Simulation summary

1. (21-31) twin boundary in hcp Ru with Cr solute, solute on the Ru site 3.5 Å away from the interface plane, boundary area of 0.93 nm² per solute atom: r²SCAN (remark: this method missed its lab check) segregation energy relative to a substitutional site in bulk Ru (negative = favorable segregation) -0.13 eV